Computed values

1. Pb adatom on a free-standing 1H-WSe2 monolayer containing a single top-layer Se vacancy: HSE06+rVV10 on r²SCAN+rVV10 geometries (remark: not checked against measurements) E_a for penetration of the sheet from above, from the landing site 7.15 eV, ΔE‡ for upward passage through the sheet, relative to the landing site on the lower face 4.71 eV
2. TiPdSi (space group Pnma), r2SCAN structure, axes b < a < c: HSE06 areal ballistic conductance for transport normal to the (001) plane 0.0564 ×10¹⁵ S/m², areal ballistic conductance for transport normal to the (100) plane 0.0459 ×10¹⁵ S/m², areal ballistic conductance for transport normal to the (010) plane 0.0662 ×10¹⁵ S/m², areal ballistic conductance for transport normal to the (110) plane 0.0625 ×10¹⁵ S/m², areal ballistic conductance for transport normal to the (101) plane 0.0479 ×10¹⁵ S/m², areal ballistic conductance for transport normal to the (011) plane 0.0646 ×10¹⁵ S/m²
3. N interstitial at the asymmetric 70° (10 -6 -4 1)/(8 -6 -2 -9) grain boundary in hcp Ru, number 92 of 130 candidate sites, most stable first, ranked by a machine-learned force field, solute areal density 0.99 nm⁻²: PBEsol + Landauer transport (remark: the same calculation in r2SCAN missed its lab check on pure metals' clean boundaries) solute-induced increase in specific grain boundary resistance 0.088 fΩ m², RA product 0.851 fΩ m², mean electron reflectance with the (10 -6 -4 1) grain as the incident side 54.4 %, mean electron reflectance with the (8 -6 -2 -9) grain as the incident side 60.0 %, Landauer conductance per unit area 0.6722 ×10¹⁵ S/m²
4. a-HfO2 (6.7 OH/nm²), hexanethiol adsorbed, 10 Pa gas pressure, 1.19 nm² cell: transition-state theory on HSE06-D3(BJ)//r²SCAN+rVV10 (remark: not checked against measurements; one patch of a glass that a learned potential made) log10 of the equilibrium fractional coverage of the molecular (non-dissociated) precursor state at 250 °C, ignoring its reactions -0.9
5. fluorine incorporated in place of oxygen in the amorphous InGaZnO4 network, charge +1, as a fluoride ion, with F bonded to Zn at 2.08 Å, In at 2.13 Å, In at 2.40 Å, In at 2.47 Å: r2SCAN (remark: a learned potential made the glass) harmonic wavenumber of the highest localised defect vibration (host immobilised) 406 cm⁻¹, Bader effective charge of that F -0.80 e
6. T-phase (P42/nmc) Hf0.5Zr0.5O2 (001) film with 2 layers of metal ions and vacuum on both sides, indexed on a 3.6 × 3.6 × 5.2 Å cell, Hf and Zr in alternate planes, in-plane lattice relaxed, with areas as cut, bare, held to its symmetry: r²SCAN+rVV10 (remark: not checked against measurements; keeps its phase only while its symmetry is held; the k-mesh can miss a band edge) average ionization potential of the two surfaces 8.66 eV, electron affinity E_vac − E_C (avg. of both sides) 3.35 eV, computed energy band gap (counting any surface states) 5.31 eV
7. 2H-MoS2 (P63/mmc) substitutionally doped with vanadium to 3.7×10²⁰ cm⁻³ (2% of the molybdenum sites), layered crystal in bulk form, neutral dopant superlattice, r2SCAN+rVV10 cell parameters of the undoped host, SOC excluded: TASK on r²SCAN+rVV10 geometries (remark: not checked against measurements) hole Fermi energy (E_v − E_F) with the acceptors replaced by host atoms and their holes compensated by jellium 0.252 eV
8. proton-transfer transition state of the gas-phase ligand exchange NbF5 + HN(CH3)2 → Nb(N(CH3)2)F4 + HF, on the S = 0 spin surface: ωB97X-D3(BJ) imaginary-mode wavenumber (magnitude) 108 cm⁻¹, Hirshfeld partial charge summed over the first reactant's atoms -0.12 e
9. solid Ga(PMe3)H3, molecular solid, space group: P21/m, formula units per primitive cell: 2: rev-vdW-DF2 mean distance between bonded gallium and phosphorus atoms 2.408 angstrom, min. intermol. H-H dist. 2.42 angstrom, shortest intermolecular C···H distance 3.12 angstrom, min. intermol. C-C dist. 3.80 angstrom, shortest intermolecular Ga···C distance 3.99 angstrom
10. low-cristobalite SiO2(101) (single-silanol coverage: 4.9 nm⁻²), band of the O-H stretch of weakly hydrogen-bonded OH bonded to Hf and Si (one mode per cell) at the reacting site after the step Hf-O-H* + ZrCl4 → Hf-O-ZrCl3* + HCl (earlier: HfCl4 binds at O-H and loses Cl as HCl, then H2O replaces the grafted group's Cl with OH, releasing HCl (three times)), simulation cell of 1.6 nm²: PBEsol (remark: the product may have lower forms) average length of the stretching bonds 0.990 angstrom
11. isolated neutral Na–Ru atom pair, lowest state found, E(AB) − E(A) − E(B): scalar-relativistic CCSD(T) (remark: not checked against measurements) energy relative to the separated atoms at R = 1.2 Å 34.63 eV, energy relative to the separated atoms at R = 1.3 Å 22.04 eV, energy relative to the separated atoms at R = 1.4 Å 14.15 eV, energy relative to the separated atoms at R = 1.5 Å 9.282 eV, energy relative to the separated atoms at R = 1.6 Å 6.259 eV, energy relative to the separated atoms at R = 1.8 Å 2.349 eV
12. Cu at the Σ3 (111)[1-10] symmetric tilt grain boundary in fcc Rh, substituting for Rh on the boundary plane, one solute atom per 0.75 nm²: r2SCAN (remark: this method missed its lab check) ΔE_seg (bulk Rh substitutional reference, negative = exothermic segregation) -0.11 eV
13. gas-phase dissociative electron attachment e⁻ + InMe(OH)2 → InMe(OH)⁻ + OH: CCSD(T)//ωB97X-D3(BJ) (remark: not checked against measurements) thermochemical threshold at 0 K 2.10 eV
14. gas-phase electron-impact dissociative ionization HfF2(NH3) + e⁻ → F⁺ + HfF(NH3) + 2e⁻: r²SCAN-D4//ωB97X-D3(BJ) (remark: not checked against measurements; the spin-orbit correction may lower a closed shell slightly too much) thermochemical threshold at 0 K 24.37 eV
15. fcc Cu(111) leads across roughly 10 Å of liquid-quenched Ta2ON, mean of 3 small samples, listed from the bottom up, close-packed rows parallel, the two leads twinned: r2SCAN (remark: this method missed its lab check; a learned potential made the glass) rigid W_sep at the weakest rigid cut 2.87 J/m^2, W_sep (relaxed) at the weakest rigid cut 2.50 J/m^2
16. Cu atom dissolved interstitially in amorphous HfAl2O5, q = +1, average of the lowest-energy sites of the cells: r2SCAN (remark: this method missed its lab check; a learned potential made the glass) separation of the copper atom from its closest neighbor 1.94 angstrom
17. SiO2 on strain-relaxed Si0.25Ge0.75(001), Si atom (bonded to 1 Si at 2.33 Å and 3 Ge at 2.41 to 2.42 Å; 2.4 Å into the Si0.25Ge0.75 from the interface) in a stack: r²SCAN ΔSCF on HSE06 geometries (remark: atoms' shifts narrowly missed their lab check; one small model of the interface; the alloy is an ordered stand-in; the frozen core made Si's shifts 12% too large in test molecules) silicon 2p binding energy minus its average over the interior of the Si0.25Ge0.75 -0.02 eV
18. gaseous CFBrI2, name: bromofluorodiiodomethane: ωB97M-V//ωB97X-D3(BJ) energy change of the cation on relaxation from the neutral geometry (with rearrangement) -0.31 eV, energy of the relaxed anion relative to the anion at the neutral geometry -0.78 eV
19. α-GeSe (space group Pnma), Hf on Ge's site: r²SCAN+rVV10 with HSE06 band edges zero-phonon line energy E_ZPL for capture of a hole by the defect with charge +1 0.77 eV, Franck–Condon relaxation energy on hole trapping by the +1 charge state 0.17 eV, mean phonon energy ħω for hole capture at q = +1 24 meV, classical activation energy for non-radiative capture of a hole by the defect with charge +1 0.53 eV, luminescence band width at 300 K for capture of a hole by the defect with charge +1 0.23 eV
20. isolated neutral Mg–Ge atom pair, for the lowest-energy unrestricted determinant found: scalar-relativistic LDA (remark: unlike r2SCAN's) net number of unpaired electrons at 0.9 Å 0.00
21. bilayer of H-MoSTe (S-Mo-Te from the bottom) on WSe2 with its upper layer shifted 5/12 of the cell's long diagonal from AbA AcA stacking, sites lettered from the bottom, anions in capitals, strained to a common lattice, AbA BaB is at 1/3: r²SCAN+rVV10 (remark: not checked against measurements) total energy minus that of the AbA BaB stacking sequence 9.27 meV per unit cell, vdW gap d_vdW (atomic plane to atomic plane) 3.213 angstrom, electrostatic potential difference (vacuum above minus vacuum below) 1420.4 mV
22. transition state for the gas-phase ligand-exchange reaction SiBr4 + SiH2Cl2 → SiBr3Cl + SiH2BrCl, on the S = 0 spin surface: ωB97X-D3(BJ) length of the Si-Br bond being cleaved 2.32 angstrom, Mayer bond order of the breaking Si–Br bond 0.88, length of the Si-Cl bond being cleaved 2.32 angstrom, Mayer bond order of the breaking Si–Cl bond 0.69, distance between the Si and Cl atoms of the bond being made 2.60 angstrom, Mayer bond order of the incipient Si···Cl bond 0.44
23. splitting of chemisorbed MoF3 into adsorbed MoF2 and a fluorine adatom on Si-terminated Mo5Si3(110): rev-vdW-DF2 (remark: this method missed its lab check) E_a from the adsorbed reactant 0.21 eV
24. gaseous B(NHtBu)3: PBE0-D3(BJ) distance from the central B to the ligand N atom 1.433 angstrom, q(B) of the central atom, IAO 0.37 e, net atomic charge of the central boron atom by Bader partitioning 2.26 e
25. Lu-substituted wurtzite GaN (33.3% cation-site substitution), fully relaxed, single Ga32Lu16N48 SQS: PBEsol (remark: not checked against measurements) static dielectric constant perpendicular to c at fixed strain 11.03, ε_zz (static, z ∥ c) at constant strain 13.62
26. gaseous As(OMe), name: methoxoarsenic: ωB97X-D3(BJ) Hirshfeld charge on As 0.14 e, charge on the MeO ligand from Hirshfeld population analysis -0.14 e, integrated spin density on the As atom (Hirshfeld partitioning) 1.77, Hirshfeld spin population of the methoxide ligand 0.23
27. bare monoclinic ZrO2(-111), surface Zr atom (bonded to 6 O, and to O of the adsorbate; 1.4 Å below the adsorbate-free surface's top heavy atom) beside intact adsorbed MoO2Cl2, coverage 0.75 per nm²: r²SCAN+rVV10 (remark: at best metastable, as a reacted form is lower) shortest Zr-O bond distance 2.12 angstrom, length of the longest zirconium–oxygen bond 2.21 angstrom, bond length between surface Zr and adsorbate O 2.15 angstrom
28. H_i in a-In-Ga-Zn-O (In:Ga:Zn = 10:1:1), structure 1, 177 atoms per cell, E_F = E_C, μ = ½E(H2): HSE06 (remark: a learned potential made the glass; not checked against measurements) E_f at the most stable site (q = +1) -1.88 eV, formation energy E_f at the most favorable site for charge -1, with the -1 state restricted to the hydride 0.92 eV
29. Cl-covered Si0.75Ge0.25(001)-2×1, strained to the lattice of Si (−1.0%), reaction H(g) + Cl* → HCl(g) (abstraction by a radical) at a surface Si atom, 2.36 nm² cell: HSE06-D3(BJ)//r²SCAN+rVV10 (remark: r2SCAN+rVV10 missed its lab check on barriers; one random arrangement of the alloy) activation barrier from the adsorbed state 0.36 eV, ΔE‡ measured from the infinitely separated reactants 0.34 eV, reverse barrier from the adsorbed products 0.96 eV, energetic span δE, max(E_j − E_i) with state j after state i, desorption included 0.36 eV
30. the reaction CH3C* → CH2C* + H* on Si-terminated TiSi(210) (axes b < c < a): harmonic transition-state theory on rev-vdW-DF2 (remark: this method missed its lab check on barriers) log10 of the forward rate constant in s⁻¹ at 200 °C 7.7, log10 of the forward rate constant in s⁻¹ at 300 °C 8.7, log10 of the forward rate constant in s⁻¹ at 400 °C 9.4, log10 k_b (s⁻¹ per site, unit coverages) at 300 °C 10.4
31. Cu(111) (clean surface), reaction phenol → OPh* + H* (by O-H scission), 10 Pa gas pressure, 0.88 nm² cell: transition-state theory on rev-vdW-DF2//r²SCAN+rVV10 (remark: this method missed its lab check on sticking probabilities) k_B T² d ln k/dT for the reaction from the adsorbed state at 250 °C 0.67 eV, log10 of the first-order rate constant for reaction of the adsorbed species, in s⁻¹, at 250 °C 5.6, log10 of the reverse rate constant in s⁻¹ at 250 °C 6.9, log10 of the reaction probability at 250 °C -5.3
32. third transition state in the aqueous oxidation of the Si-Sn bond of SiH2(OH)-SnH3 (a cluster model of SiGeSn) by HO2⁻, 3 further explicit waters, etchant at 1 mol/L, multistep oxidation; at this point: Sn-O forms and O-O breaks: B3LYP-D4/C-PCM Si-Sn bond distance (bond to the leaving group) 4.943 angstrom, abs(ν_imag) 483 cm⁻¹